1. gas-phase reaction Hf(MeCp)2Me(OMe) + H2O → Hf(MeCp)Me(OH)(OMe) + MeCpH: ωB97M-V//PBE0-D3(BJ) (remark: not checked against measurements) reaction enthalpy at 298 K 13.1 kJ/mol, Δ_rG (298 K, 1 bar) -6 kJ/mol, Δ_rG (500 K, 1 bar) -20 kJ/mol, Δ_rG (700 K, 1 bar) -33 kJ/mol
2. gas-phase reaction MoOCl4 + cyclo[OSiH2OSiH2OSiH2] → MoO(OSiH2OSiH2OSiH2Cl)Cl3, second reactant: a molecular model of a siloxane ring of three Si; surface modeled: silica: PBE0-D3(BJ)//ωB97X-D3(BJ) (remark: not checked against measurements; the new group bends back onto the metal, which a surface may not allow) enthalpy of reaction at 298 K -43.3 kJ/mol
3. gas-phase reaction Al(CH3)2Br → Al(CH3)Br + CH3: r2SCAN-D4//PBE0-D3(BJ) (remark: not checked against measurements) reaction enthalpy at 298 K 317.3 kJ/mol
4. gas-phase oxidative addition MoCp(CO)(NO) + CH3CH2I → Mo(C2H5)CpI(CO)(NO): PW6B95-D3(BJ)//ωB97X-D3(BJ) (ωB97X-V for some structures) (remark: the same calculation in ωB97M-V missed its lab check on transition metals' reaction enthalpies) enthalpy of reaction at 298 K -159.4 kJ/mol
5. gas-phase reaction GaCp3 + H2O → GaCp2(OH) + CpH: ωB97M-V//PBE0-D3(BJ) (remark: not checked against measurements) reaction enthalpy at 298 K -12.5 kJ/mol, Δ_rG (298 K, 1 bar) -21 kJ/mol, Δ_rG (500 K, 1 bar) -28 kJ/mol, Δ_rG (700 K, 1 bar) -35 kJ/mol
6. gas-phase oxidative addition Ru(cymene) + SiH2Cl2 → Ru(SiH2Cl)(cymene)Cl, cymene: p-cymene: ωB97M-V//ωB97X-D3(BJ) (ωB97X-V for some structures) (remark: this method missed its lab check on transition metals' reaction enthalpies) enthalpy of reaction at 298 K -214.2 kJ/mol, ΔG_r at 1 bar and 100 °C -143.8 kJ/mol, ΔG_r at 1 bar and 200 °C -123.9 kJ/mol, ΔG_r at 1 bar and 300 °C -104.0 kJ/mol, ΔG_r at 1 bar and 400 °C -84.0 kJ/mol
7. gas-phase conversion of SiCl4 to SiCl3I via protonolysis by HI with release of HCl: r2SCAN-D4//ωB97X-D3(BJ) enthalpy of reaction at 298 K 21.4 kJ/mol
8. gas-phase reaction WCl6 + HF → WFCl5 + HCl: PBE0-D3(BJ) reaction enthalpy at 298 K -18.0 kJ/mol, reaction entropy change at 298 K, 1 bar 18 J/(mol K)